According to rev-vdW-DF2, an ordered monolayer of the alkyne C8H6 (R-C≡CH → RCC* + ½ H2, R = phenyl) on clean Pt(111) (coverage 5 molecules nm⁻², 2 per surface cell) (remark: not checked against measurements) has a WF of the uncoated surface of 5.97 eV.
According to BEEF-vdW on rev-vdW-DF2 geometries, an ordered monolayer of the carboxylic acid C7H6O2 (R-COOH → RCOO* + ½ H2, R = phenyl) on bare Al(111) (4.15 molecules per nm², 2 per cell) (remark: not checked against measurements) has a WF of the uncoated surface of 4.27 eV.
At the BEEF-vdW on rev-vdW-DF2 geometries level, an ordered monolayer of the thiol C8H18S (R-SH → RS* + H*, R = octyl, H* on a surface anion) on adsorbate-free RuO2(110) (coverage 2.55 molecules nm⁻², 1 per surface cell) (remark: not checked against measurements; r2SCAN+rVV10's magnetism here may be an artefact) shows a WF of the uncoated surface of 5.78 eV.
According to r²SCAN+rVV10 on rev-vdW-DF2 geometries, an ordered monolayer of the carboxylic acid C7H6O2 (R-COOH → RCOO* + ½ H2, R = phenyl) on bare θ-TaN(0001), ending in Ta (coverage 3.36 molecules nm⁻², 1 per surface cell) (remark: not checked against measurements) has a WF of the uncoated surface of 5.24 eV.
At the optB88-vdW on rev-vdW-DF2 geometries level, an ordered monolayer of the thiol C11H25NS (R-SH → RS* + ½ H2, R = 11-aminoundecyl) on clean Mo(110) (coverage 3.58 molecules nm⁻², 1 per surface cell) (remark: not checked against measurements; noisy by about 0.05 eV) shows a WF of the uncoated surface of 4.85 eV.
At the optB88-vdW on rev-vdW-DF2 geometries level, an ordered monolayer of the carboxylic acid C7HF5O2 (R-COOH → RCOO* + ½ H2, R = pentafluorophenyl) on clean Ag(111) (coverage 3.97 molecules nm⁻², 2 per surface cell) (remark: not checked against measurements; noisy by about 0.05 eV) shows a WF of the uncoated surface of 4.80 eV.
At the optB88-vdW on rev-vdW-DF2 geometries level, an ordered monolayer of the thiol C12H26S (R-SH → RS* + ½ H2, R = dodecyl) on bare Ti(0001) (3.85 molecules per nm², 2 per cell) (remark: not checked against measurements; r2SCAN+rVV10's magnetism here may be an artefact; noisy by about 0.05 eV) shows a WF of the uncoated surface of 4.58 eV.
According to optB88-vdW on rev-vdW-DF2 geometries, an ordered monolayer of the alcohol C12H26O (R-OH → RO* + ½ H2, R = dodecyl) on bare Cu(100) (4.51 molecules per nm², 2 per cell) (remark: not checked against measurements; noisy by about 0.05 eV) has a WF of the uncoated surface of 4.85 eV.
At the r²SCAN+rVV10 on rev-vdW-DF2 geometries level, an ordered monolayer of the carboxylic acid C3H6O2 (R-COOH → RCOO* + ½ H2, R = ethyl) on clean Ir(111) (coverage 3.93 molecules nm⁻², 1 per surface cell) (remark: not checked against measurements) shows a WF of the uncoated surface of 5.64 eV.
According to optB88-vdW on rev-vdW-DF2 geometries, an ordered monolayer of the carboxylic acid C12H24O2 (R-COOH → RCOO* + ½ H2, R = undecyl) on adsorbate-free RuAl(110) (coverage 3.99 molecules nm⁻², 1 per surface cell) (remark: not checked against measurements; r2SCAN+rVV10's magnetism here may be an artefact; noisy by about 0.05 eV) has a WF of the uncoated surface of 4.91 eV.
According to optB88-vdW on rev-vdW-DF2 geometries, an ordered monolayer of the phosphonic acid C6H7O3P (R-PO(OH)2 → RPO3H* + ½ H2, R = phenyl) on bare Ni(111) (3.85 molecules per nm², 2 per cell) (remark: not checked against measurements; noisy by about 0.05 eV) has a WF of the uncoated surface of 5.39 eV.
At the optB88-vdW on rev-vdW-DF2 geometries level, an ordered monolayer of the alkyne C12H5F17 (R-C≡CH → RCC* + ½ H2, R = 1H,1H,2H,2H-perfluorodecyl) on adsorbate-free TiN(100) (coverage 2.8 molecules nm⁻², 1 per surface cell) (remark: not checked against measurements; noisy by about 0.05 eV) shows a WF of the uncoated surface of 3.19 eV.
According to optB88-vdW on rev-vdW-DF2 geometries, an ordered monolayer of C6H6O (R-OH → RO* + ½ H2, R = phenyl) on clean Ru(0001) (coverage 3.17 molecules nm⁻², 1 per surface cell) (remark: not checked against measurements; noisy by about 0.05 eV) has a WF of the uncoated surface of 5.32 eV.